Computed values

According to PET-OMAD-S (machine-learned potential), Ge1 O6 Si2 (C222, orthorhombic) (-1.5% uniaxial strain parallel to [001]) has a strain energy per atom of 0.767 meV/atom and a uniaxial stress (+ tensile, − compressive) of -1.093 GPa.

At the SevenNet-0 (machine-learned potential) level, Gd2 S2 Te1 (I4/mmm, tetragonal) (pressure: 2 GPa) shows a cell volume per atom of 26.6 Å^3/atom.

According to SCAN, TiNbAlC (P-3m1) has an average DOS within approximately ±0.2 eV of the Fermi level of 0.283 states/eV per atom.

According to PBEsol, Al1 As2 P1 Zn3 (P-6m2, hexagonal) has an average DOS within approximately ±0.2 eV of the Fermi level of 0.348 states/eV per atom.